DFT results

Compound & System & Theory & Remark & G(top) − G(bottom) at 25 °C for the two points that set the ωB97M-V barrier [kJ/mol] \\
\hline
reaction in which H2O2 in water oxidizes the indium–arsenic bond of the InAs model cluster In(OH)2(H2O)-AsH2 & reactants plus 6 explicit H2O, etchant conc. 1 M, multistep oxidative route & B3LYP-D4/C-PCM & this method missed its lab check; the metal has fewer neighbors than in many solids, so may react far more easily than its film; the metal may hold too few waters; ωB97M-V's barriers on metals are below measured ones & 104.8 \\
Ta–O bond cleavage in TaO(OH)2-OTaO(OH)2 (a cluster model of Ta2O5) by HF2⁻ in aqueous solution & no further explicit solvent waters, etchant at 1 M, metal binds the new group first & B3LYP-D4/C-PCM & this method missed its lab check; rough, as its top isn't a saddle; the metal has fewer neighbors than in many solids, so may react far more easily than its film; the metal may hold too few waters; with so few waters the barrier may be far off; ωB97M-V's barriers on metals are below measured ones; forms with a further bridge, which can be much lower, were left out & 45.7 \\
the aqueous cleavage of the Mo-O bond of MoO2(OH)-OMoO2OH (a cluster model of MoO3) by OH⁻ & 3 further explicit waters, etchant at 1 mol/L, hydrolysis & B3LYP-D4/C-PCM & this method missed its lab check; the metal has fewer neighbors than in many solids, so may react far more easily than its film; the metal may hold too few waters; ωB97M-V's barriers on metals are below measured ones; forms with a further bridge, which can be much lower, were left out & 24.9 \\
aqueous reaction of the OH⁻ ion with ZrF3-NHZr(OH)3 (a model cluster for the oxidised surface of zirconium nitride) that breaks the Zr–N bond & hydrolysis reaction, 3 additional explicit waters, etchant concentration 1 mol/L & B3LYP-D4/C-PCM & this method missed its lab check; the metal has fewer neighbors than in many solids, so may react far more easily than its film; the metal may hold too few waters; ωB97M-V's barriers on metals are below measured ones; forms with a further bridge, which can be much lower, were left out & 72.8 \\
aqueous Si-N bond rupture in the Si(OSiH3)3-NHSiH3 cluster model of Si oxynitride with H3PO4 and H3O⁺ as co-reactants & 3 extra explicit H2O, [preassociated etchant] = 1 M, associative mechanism & B3LYP-D4/C-PCM & this method missed its lab check; ωB97M-V's Si-N barriers are far below those from measured etch rates & 36.3 \\
Si–C scission (cluster: Si(OSiH3)2(OH)-CH3, model for: low-k SiCOH, etchant: aq. HF with H3O⁺) & 3 extra explicit H2O, [preassociated etchant] = 1 M, associative mechanism & B3LYP-D4/C-PCM & this method missed its lab check & 184.1 \\
aqueous-phase oxidation by H2O2 of the Si-H bond in silicon modeled as a SiH(SiH3)2-H cluster & reactants plus 4 explicit H2O, etchant conc. 1 M, multistep oxidative route & B3LYP-D4/C-PCM & this method missed its lab check & 135.6 \\
splitting of the Si–N linkage of Si(NH2)(OH)2-NH2 (a molecular model of silicon nitride) by a pair of HF molecules in aqueous media & 3 extra explicit H2O, [preassociated etchant] = 1 M, associative mechanism & B3LYP-D4/C-PCM & this method missed its lab check; ωB97M-V's Si-N barriers are far below those from measured etch rates & 37.6 \\
reaction of aqueous HF2⁻ with Sn(OH)3–OIn(OH)2(H2O) breaking the Sn–O bond (cluster model of an oxide of In, Ga, Zn or Sn, e.g. IGZO or ITO) & microsolvated by 3 extra waters, 1 mol/L etchant, metal binds the entering ligand first & B3LYP-D4/C-PCM & this method missed its lab check; the metal has fewer neighbors than in many solids, so may react far more easily than its film; the metal may hold too few waters; ωB97M-V's barriers on metals are below measured ones; forms with a further bridge, which can be much lower, were left out & 64.0 \\
the aqueous oxidation of the Zn-Te bond of Zn(OH)(H2O)2-TeH (a cluster model of ZnTe) by H2O2 & 3 further explicit waters, etchant at 1 mol/L, multistep oxidation & B3LYP-D4/C-PCM & this method missed its lab check; the metal has fewer neighbors than in many solids, so may react far more easily than its film; the metal may hold too few waters; ωB97M-V's barriers on metals are below measured ones & 72.5 \\
aqueous cleavage of the Si-O bond of Si(OH)2F-OH by HF2⁻ with NH4⁺ & 3 extra explicit H2O, [preassociated etchant] = 1 M, associative mechanism & B3LYP-D4/C-PCM & this method missed its lab check & 32.7 \\
aqueous cleavage of the Si-C bond of Si(OH)F2-CH2SiH3 (a cluster model of SiC or SiCO) by HF with H3O⁺ & 3 extra explicit H2O, [preassociated etchant] = 1 M, associative mechanism & B3LYP-D4/C-PCM & this method missed its lab check & 163.1 \\
reaction in which H2O2 in water oxidizes the silicon–germanium bond of the SiGe model cluster SiH2(GeH3)-GeH3 & 1 extra explicit H2O, etchant concentration 1 mol/L, one-step oxidative route & B3LYP-D4/C-PCM & this method missed its lab check; ωB97M-V's barriers for Ge and SiGe are far above those from measured etch rates & 146.6 \\
Si nitride Si-N bond cleavage by HF2⁻ (Si(NH2)2(OH)-NHSiH3 cluster, aqueous phase) & 2 additional explicit water molecules, 1 M etchant, associative mechanism & B3LYP-D4/C-PCM & this method missed its lab check; probably overstates the barrier, as another protonated group would leave first; ωB97M-V's Si-N barriers are far below those from measured etch rates & 79.3 \\